Computed values

Formula	System	Method	Remark	Result
methylated a-SiO₂ slab modeling SiOCH, bearing 2.8 Si-CH₃ groups and 1.4 OH groups per nm²	reaction [C2H3O2]* + MoCl5 → Cl* + [C2H3O2]MoCl4 at a full inhibitor layer of acetic acid (bound by AcOH + OH* → C2H3O2* + H2O; 0.7 per nm²), supercell area 1.45 nm², p_gas = 10 Pa	transition-state theory on optB88-vdW//r2SCAN+rVV10	not checked against measurements; from a constrained structure, not a true saddle; one patch of a glass that a learned potential made; the slab may have a lower form; with estimated vibrations	log10 of the net rate per site in s⁻¹ at 250 °C, for this reaction in the absence of competing ones -6.3; log10 of the net rate per site in s⁻¹ at 400 °C, for this reaction in the absence of competing ones -5.1; log10 of the net rate per site in s⁻¹ at 550 °C, for this reaction in the absence of competing ones -4.3
a-HfO₂ slab with 6.7 surface OH per nm²	reaction O-H* + Ru(C6H6)(chd) → O-Ru(chd)(C6H6·H)* (Ru(C6H6)(chd) = (benzene)(1,3-cyclohexadiene)ruthenium), supercell area 1.19 nm², p_gas = 10 Pa	transition-state theory on HSE06-D3(BJ)//r2SCAN+rVV10	r2SCAN+rVV10 missed its lab check on sticking probabilities; a lower path may exist; one patch of a glass that a learned potential made; the product can fall back, so it assumes a further step that takes 1 s; with estimated vibrations	log10 of the net rate per site in s⁻¹ at 150 °C, for this reaction in the absence of competing ones -17.1; log10 of the net rate per site in s⁻¹ at 250 °C, for this reaction in the absence of competing ones -14.3; log10 of the net rate per site in s⁻¹ at 350 °C, for this reaction in the absence of competing ones -14.2; log10 of the net rate per site in s⁻¹ at 450 °C, for this reaction in the absence of competing ones -14.3
a-Al₂O₃ slab with 7.2 surface OH per nm²	reaction [C8H17S]* + Mo(CO)6 → [C8H17S]Mo(CO)5* + CO at a full inhibitor layer of 1-octanethiol (bound by OctSH + OH* → C8H17S* + H2O; 4.5 per nm²), less one molecule per cell,, supercell area 1.11 nm², p_gas = 10 Pa	transition-state theory on optB88-vdW//r2SCAN+rVV10	not checked against measurements; an unconfirmed saddle; one patch of a glass that a learned potential made; the slab has a lower form; with estimated vibrations	log10 of the net rate per site in s⁻¹ at 150 °C, for this reaction in the absence of competing ones -24.3; log10 of the net rate per site in s⁻¹ at 250 °C, for this reaction in the absence of competing ones -19.8; log10 of the net rate per site in s⁻¹ at 350 °C, for this reaction in the absence of competing ones -16.6
NH₂/NH-terminated amorphous Si₃N₄ (4.3 NH₂/nm², 4.3 NH/nm²)	reaction BuCCH → C6H9* + H* (by C-H scission, opening one of the surface's Si-N bonds; BuCCH = 1-hexyne), supercell area 1.16 nm², p_gas = 10 Pa	transition-state theory on ωB97M-V//r2SCAN+rVV10	r2SCAN+rVV10 missed its lab check on sticking probabilities; its edge-sharing tetrahedra may be unusually reactive; one patch of a glass that a learned potential made; the product can fall back, so it assumes a further step that takes 1 s; the slab has a lower form	log10 of the net rate per site in s⁻¹ at 150 °C, for this reaction in the absence of competing ones -11.5; log10 of the net rate per site in s⁻¹ at 250 °C, for this reaction in the absence of competing ones -10.0; log10 of the net rate per site in s⁻¹ at 350 °C, for this reaction in the absence of competing ones -10.4; log10 of the net rate per site in s⁻¹ at 450 °C, for this reaction in the absence of competing ones -10.8
bare TiN(100)	reaction RuCp2 → C10H9Ru* + H* (by C-H scission, with the H going to the surface's N; RuCp2 = bis(cyclopentadienyl)ruthenium) at a full inhibitor layer of butanethiol (bound by BuSH → C4H9S* + ½ H2; 5.6 per nm²), less one molecule per cell,, 1.78 nm² cell, gas at 10 Pa	transition-state theory on r2SCAN+rVV10	not checked against measurements; a higher saddle may lie on the way; an unconfirmed saddle; other bonds change too; the product can fall back, so it assumes a further step that takes 1 s; the reference layer relaxed to a lower form; with estimated vibrations	log10 of the net rate per site in s⁻¹ at 150 °C, for this reaction in the absence of competing ones -39.9; log10 of the net rate per site in s⁻¹ at 250 °C, for this reaction in the absence of competing ones -34.6; log10 of the net rate per site in s⁻¹ at 350 °C, for this reaction in the absence of competing ones -31.0
bare (0001) face of ruthenium	reaction CoCp(CO)2 → CoCp(CO)2* (between the inhibitors; CoCp(CO)2 = dicarbonyl(cyclopentadienyl)cobalt) at a full inhibitor layer of bis(dimethylamino)dimethylsilane (bound by SiMe2(NMe2)2 → SiC6H17N2* + ½ H2; 1.9 per nm²), supercell area 1.57 nm², p_gas = 10 Pa	transition-state theory on optB88-vdW//r2SCAN+rVV10	not checked against measurements; from a constrained structure, not a true saddle; the inhibitors move aside, over an unknown barrier; the top may be a constrained point on the way into the layer; with estimated vibrations	log10 of the net rate per site in s⁻¹ at 150 °C, for this reaction in the absence of competing ones 1.4; log10 of the net rate per site in s⁻¹ at 250 °C, for this reaction in the absence of competing ones -0.7; log10 of the net rate per site in s⁻¹ at 350 °C, for this reaction in the absence of competing ones -2.9
bare (110) face of tungsten	reaction MoOCl4 → MoOCl3* + Cl* at a full inhibitor layer of butylphosphonic acid (bound by BuPO3H2 → PC4H10O3* + ½ H2; 5.4 per nm²), less one molecule per cell,, supercell area 1.48 nm², p_gas = 10 Pa	transition-state theory on r2SCAN+rVV10	not checked against measurements; a product has no bond to the surface, and might desorb; each molecule is taken to wait as the bound ion; the adsorbed precursor is ionized, so this holds only at about one per cell; the inhibitors move aside, over an unknown barrier; the product can fall back, so it assumes a further step that takes 1 s; the reference layer relaxed to a lower form; with estimated vibrations	log10 of the net rate per site in s⁻¹ at 250 °C, for this reaction in the absence of competing ones 2.2; log10 of the net rate per site in s⁻¹ at 400 °C, for this reaction in the absence of competing ones 1.4; log10 of the net rate per site in s⁻¹ at 550 °C, for this reaction in the absence of competing ones 0.9
bare (111) face of copper	reaction [C5HF6O2]* + Hf(NMe2)4 → NMe2* + [C5HF6O2]Hf(NMe2)3* (Hf(NMe2)4 = tetrakis(dimethylamido)hafnium) at a full inhibitor layer of hexafluoroacetylacetone (enol) (bound by Hhfac → C5HO2F6* + ½ H2; 2.7 per nm²), less one molecule per cell,, supercell area 1.48 nm², p_gas = 10 Pa	transition-state theory on optB88-vdW//r2SCAN+rVV10	not checked against measurements; the product can fall back, so it assumes a further step that takes 1 s; with estimated vibrations	log10 of the net rate per site in s⁻¹ at 150 °C, for this reaction in the absence of competing ones -3.5; log10 of the net rate per site in s⁻¹ at 250 °C, for this reaction in the absence of competing ones -6.4; log10 of the net rate per site in s⁻¹ at 350 °C, for this reaction in the absence of competing ones -8.3